Computed values

According to HSE06 ΔSCF on r2SCAN+rVV10 geometries, a surface Si atom (bonded to 3 Si, and to N of the adsorbate; 0.2 Å below the adsorbate-free surface's top heavy atom) beside reacted SiMe3(NHSiMe3) (split into C3H9Si (on Si) and C3H10NSi (on Si)) on unpassivated silicon (100) in the p(2×2) tilted-dimer structure (0.85 nm⁻² coverage) (remark: its lab check passed, but had no case like this; other products may be lower) has an E$_{B}$(Si 2p3/2) (adsorbate-free surface E$_{vac}$ = 0, calibrated to one experimental line) of 104.79 eV and a ΔE$_{B}$(Si 2p3/2) relative to the substrate line of 0.50 eV.